DFT results

DFT-r2SCAN run on ZnS (F-43m), interstitial Ag at the Zn core of the 30° Shockley partial, Burgers vector 1/6⟨112⟩, line along ⟨110⟩, glide plane (111), core structure: glide set, unreconstructed, one defect per 15.2 Å of line finished: shortest bond length of Ag at the dislocation core in the +1 charge state = 2.56 Å, net atomic charge of Ag at the dislocation core from Löwdin population analysis, charge state +1 = 0.54 e, distance from the dislocation core center to the most stable site, q = +1 = 1.7 Å, excess Voronoi volume, in the undecorated dislocation core, of the lowest-energy site for defect charge +1 = 5.2 %